DFT (r2SCAN) gives vacancy-mediated Cl diffusion on the O sublattice in monoclinic zirconia (path: the lowest for long-range travel within one plane, charge +3) (remark: a rival form or path lies close; not checked against measurements) an Em(ΔV/V0 = -1.5%, hydrostatic strain) of 1.691 eV, an Em(ΔV/V0 = +1.5%, hydrostatic strain) of 1.940 eV, an Em at +2% biaxial (001) in-plane strain of 1.658 eV, an activation energy for migration with uniaxial stress along [100] giving -1% strain of 1.748 eV and an activation energy for migration with uniaxial stress along [100] giving +1% strain of 1.904 eV.

DFT (PBEsol) gives B diffusing interstitially in rock-salt zirconium nitride (path: the lowest for long-range travel) (remark: a rival form or path lies close; not checked against measurements) an Em(ΔV/V0 = -1.5%, hydrostatic strain) of 2.375 eV, an Em(ΔV/V0 = +1.5%, hydrostatic strain) of 2.402 eV, an activation energy for migration in the most favorable orientation, (001) biaxial strain of -2% of 2.096 eV, an activation energy for migration in the most favorable orientation, (001) biaxial strain of +2% of 2.279 eV, a lowest migration barrier over all orientations with uniaxial stress along [100] giving -1% strain of 2.315 eV and a lowest migration barrier over all orientations with uniaxial stress along [100] giving +1% strain of 2.291 eV.

DFT (PBEsol) gives vacancy-mediated Zr diffusion on the Co sublattice in fluorite-type cobalt disilicide (path: the lowest for long-range travel) (remark: a rival form or path lies close; not checked against measurements) an Em(ΔV/V0 = -1.5%, hydrostatic strain) of 2.326 eV, an Em(ΔV/V0 = +1.5%, hydrostatic strain) of 2.261 eV, an activation energy for migration in the most favorable orientation, (001) biaxial strain of -2% of 2.113 eV, an activation energy for migration in the most favorable orientation, (001) biaxial strain of +2% of 2.048 eV, a lowest migration barrier over all orientations with uniaxial stress along [100] giving -1% strain of 2.257 eV and a lowest migration barrier over all orientations with uniaxial stress along [100] giving +1% strain of 2.245 eV.

DFT (r2SCAN) gives Ni diffusing interstitially in hafnium oxide (HfO2) in #29 (path: the lowest for long-range travel along one line, charge 0) (remark: not checked against measurements) an Em(ΔV/V0 = -1.5%, hydrostatic strain) of 1.022 eV, an Em(ΔV/V0 = +1.5%, hydrostatic strain) of 0.849 eV, an Em at +2% biaxial (001) in-plane strain of 0.674 eV, an activation energy for migration with uniaxial stress along [100] giving -1% strain of 1.016 eV and an activation energy for migration with uniaxial stress along [100] giving +1% strain of 0.863 eV.

DFT (r2SCAN) predicts that Zn diffusing interstitially in cubic diamond (carbon) (path: the lowest for long-range travel, charge +2) (remark: this method missed its lab check) has an Em(ΔV/V0 = -1.5%, hydrostatic strain) of 0.718 eV, an Em(ΔV/V0 = +1.5%, hydrostatic strain) of 0.609 eV, an activation energy for migration in the most favorable orientation, (001) biaxial strain of -2% of 0.782 eV, an activation energy for migration in the most favorable orientation, (001) biaxial strain of +2% of 0.526 eV, a lowest migration barrier over all orientations with uniaxial stress along [110] giving -1% strain of 0.564 eV and a lowest migration barrier over all orientations with uniaxial stress along [110] giving +1% strain of 0.503 eV.

DFT (r2SCAN) predicts that Au migration by the interstitial mechanism in zinc-blende SiGe in F-43m (an ordered alloy, path: the lowest for long-range travel, charge +1) (remark: a rival form or path lies close; not checked against measurements) has an Em(ΔV/V0 = -1.5%, hydrostatic strain) of 0.396 eV, an Em(ΔV/V0 = +1.5%, hydrostatic strain) of 0.445 eV, an activation energy for migration in the most favorable orientation, (001) biaxial strain of -2% of 0.363 eV, an activation energy for migration in the most favorable orientation, (001) biaxial strain of +2% of 0.446 eV, a lowest migration barrier over all orientations with uniaxial stress along [110] giving -1% strain of 0.401 eV and a lowest migration barrier over all orientations with uniaxial stress along [110] giving +1% strain of 0.421 eV.

DFT (PBEsol) gives vacancy-mediated Cu diffusion on the Mo sublattice in molybdenum (Mo) (path: the lowest for long-range travel) (remark: this method missed its lab check) an Em(ΔV/V0 = -1.5%, hydrostatic strain) of 1.266 eV, an Em(ΔV/V0 = +1.5%, hydrostatic strain) of 1.293 eV, an activation energy for migration in the most favorable orientation, (110) biaxial strain of -2% of 1.174 eV, an activation energy for migration in the most favorable orientation, (110) biaxial strain of +2% of 1.197 eV, a lowest migration barrier over all orientations with uniaxial stress along [100] giving -1% strain of 1.259 eV and a lowest migration barrier over all orientations with uniaxial stress along [100] giving +1% strain of 1.263 eV.

DFT (r2SCAN) predicts that Al migration by the interstitial mechanism in zinc-blende GaP in F-43m (path: the lowest for long-range travel, charge +3) (remark: not checked against measurements) has an Em(ΔV/V0 = -1.5%, hydrostatic strain) of 1.190 eV, an Em(ΔV/V0 = +1.5%, hydrostatic strain) of 1.182 eV, an activation energy for migration in the most favorable orientation, (001) biaxial strain of -2% of 1.184 eV, an activation energy for migration in the most favorable orientation, (001) biaxial strain of +2% of 1.166 eV, a lowest migration barrier over all orientations with uniaxial stress along [110] giving -1% strain of 1.177 eV and a lowest migration barrier over all orientations with uniaxial stress along [110] giving +1% strain of 1.175 eV.

DFT (r2SCAN) gives Zr diffusing interstitially in A-type lanthanum oxide (path: the lowest for long-range travel within one plane, charge +4) (remark: not checked against measurements) an Em(ΔV/V0 = -1.5%, hydrostatic strain) of 1.323 eV, an Em(ΔV/V0 = +1.5%, hydrostatic strain) of 1.196 eV, an Em at -2% biaxial (001) in-plane strain of 1.435 eV, a lowest migration barrier over all orientations with uniaxial stress along [100] giving -1% strain of 1.255 eV and a lowest migration barrier over all orientations with uniaxial stress along [100] giving +1% strain of 1.207 eV.

DFT (r2SCAN) predicts that Zr diffusing interstitially in CuAu-I ordered In0.5Ga0.5As in #115 (an ordered alloy, path: the lowest for long-range travel within one plane, charge +2) (remark: not checked against measurements) has an Em(ΔV/V0 = -1.5%, hydrostatic strain) of 1.033 eV, an Em(ΔV/V0 = +1.5%, hydrostatic strain) of 1.128 eV, an Em at -2% biaxial (001) in-plane strain of 0.956 eV, an Em at +2% biaxial (001) in-plane strain of 1.158 eV, an Em under uniaxial stress along [100] (tetragonal axes) at -1% strain, most favourable orientation of 1.059 eV and an Em under uniaxial stress along [100] (tetragonal axes) at +1% strain, most favourable orientation of 1.102 eV.

DFT (r2SCAN) gives B migration by the interstitial mechanism in 4H-SiC in P63mc (path: the lowest for long-range travel within one plane, charge +3) (remark: a rival form or path lies close; not checked against measurements) an Em(ΔV/V0 = -1.5%, hydrostatic strain) of 1.462 eV, an Em(ΔV/V0 = +1.5%, hydrostatic strain) of 1.298 eV, an Em at -2% biaxial (001) in-plane strain of 1.500 eV, an Em at +2% biaxial (001) in-plane strain of 1.249 eV, a lowest migration barrier over all orientations with uniaxial stress along [100] giving -1% strain of 1.347 eV and a lowest migration barrier over all orientations with uniaxial stress along [100] giving +1% strain of 1.322 eV.

DFT (r2SCAN) gives Na diffusing interstitially in gallium arsenide (GaAs) (path: the lowest for long-range travel, charge +1) (remark: this method missed its lab check) an Em(ΔV/V0 = -1.5%, hydrostatic strain) of 1.050 eV, an Em(ΔV/V0 = +1.5%, hydrostatic strain) of 0.975 eV, an activation energy for migration in the most favorable orientation, (001) biaxial strain of -2% of 1.065 eV, an activation energy for migration in the most favorable orientation, (001) biaxial strain of +2% of 0.951 eV, a lowest migration barrier over all orientations with uniaxial stress along [110] giving -1% strain of 0.996 eV and a lowest migration barrier over all orientations with uniaxial stress along [110] giving +1% strain of 0.970 eV.